Simulation summary

Crystal & Symmetry & Theory & Result & expt. \\
\hline
Cs2PoBr4Cl2 & I4/mmm, no. 139 & r2SCAN+rVV10 shifted to the HSE06 gap & long-wavelength limit of the optical refractive index n∞ 2.05; ε∞ 4.20; refractive index at a wavelength of 589 nm 2.16; double refraction at long wavelengths 0.125; birefringence (λ = 589 nm) 0.175; Abbe number 12 & - \\
C32H24Br4N8O10Zn & P-1, no. 2 & r2SCAN+rVV10 shifted to the HSE06 gap & long-wavelength limit of the optical refractive index n∞ 1.86; ε∞ 3.45; refractive index at a wavelength of 589 nm 1.93; double refraction at long wavelengths 0.462; birefringence (λ = 589 nm) 0.553; Abbe number 15 & - \\
Ag2BaSiTe2S2 & C2, no. 5 & r2SCAN+rVV10 shifted to the HSE06 gap & long-wavelength limit of the optical refractive index n∞ 2.64; ε∞ 6.94; refractive index at a wavelength of 589 nm 2.90; double refraction at long wavelengths 0.157; birefringence (λ = 589 nm) 0.219; photon energy at which the direct absorption coefficient reaches 1 μm⁻¹ 2.42 eV & - \\
PtK4As2 & R-3m, no. 166 & r2SCAN+rVV10 shifted to the HSE06 gap & long-wavelength limit of the optical refractive index n∞ 2.68; ε∞ 7.20; double refraction at long wavelengths 1.138; birefringence (λ = 589 nm) 0.874; photon energy at which the direct absorption coefficient reaches 1 μm⁻¹ 0.95 eV; calculated optical absorption onset relative to Eg 0.15 eV & - \\
Tl2PbThSe4 & P2/m & r2SCAN shifted to the HSE06 gap+SOC & long-wavelength limit of the optical refractive index n∞ 3.11; ε∞ 9.68; refractive index at a wavelength of 589 nm 3.71; double refraction at long wavelengths 0.062; birefringence (λ = 589 nm) 0.143; photon energy at which the direct absorption coefficient reaches 1 μm⁻¹ 1.65 eV & - \\
La6NiGe2S14 & P3 & r2SCAN shifted to the HSE06 gap & long-wavelength limit of the optical refractive index n∞ 2.47; ε∞ 6.12; refractive index at a wavelength of 589 nm 2.61; double refraction at long wavelengths 0.021; birefringence (λ = 589 nm) 0.026; Abbe number 14 & - \\
Lu2GeO5 & Pnma & r2SCAN shifted to the HSE06 gap & long-wavelength limit of the optical refractive index n∞ 1.90; ε∞ 3.61; refractive index at a wavelength of 589 nm 1.92; double refraction at long wavelengths 0.012; birefringence (λ = 589 nm) 0.012; Abbe number 53 & - \\
Rb5AuO2Se & P4/mmm & r2SCAN+rVV10 shifted to the HSE06 gap & long-wavelength limit of the optical refractive index n∞ 1.78; ε∞ 3.19; refractive index at a wavelength of 589 nm 1.85; double refraction at long wavelengths 0.099; birefringence (λ = 589 nm) 0.132; photon energy at which the direct absorption coefficient reaches 1 μm⁻¹ 2.97 eV & - \\
TbRbP4O12 & P21/c, no. 14 & r2SCAN shifted to the HSE06 gap & long-wavelength limit of the optical refractive index n∞ 1.61; ε∞ 2.59; refractive index at a wavelength of 589 nm 1.62; double refraction at long wavelengths 0.009; birefringence (λ = 589 nm) 0.010; Abbe number 80 & - \\
ScAgBaTe2Se & Cmcm, no. 63 & r2SCAN+rVV10 shifted to the HSE06 gap & long-wavelength limit of the optical refractive index n∞ 2.88; ε∞ 8.31; refractive index at a wavelength of 589 nm 3.32; double refraction at long wavelengths 0.121; birefringence (λ = 589 nm) 0.079; photon energy at which the direct absorption coefficient reaches 1 μm⁻¹ 1.65 eV & - \\
InSBr & P21/c & r2SCAN+rVV10 shifted to the HSE06 gap & long-wavelength limit of the optical refractive index n∞ 2.25; ε∞ 5.04; refractive index at a wavelength of 589 nm 2.35; double refraction at long wavelengths 0.130; birefringence (λ = 589 nm) 0.146; Abbe number 17 & - \\
ordered KTa0.5Nb0.5O3 & P4mm, no. 99 & r2SCAN shifted to the HSE06 gap & long-wavelength limit of the optical refractive index n∞ 2.14; ε∞ 4.59; refractive index at a wavelength of 589 nm 2.22; double refraction at long wavelengths 0.051; birefringence (λ = 589 nm) 0.070; Abbe number 20 & KTa0.5Nb0.5O3 (alloy): refractive index 2.275 (film, at 488 nm) \\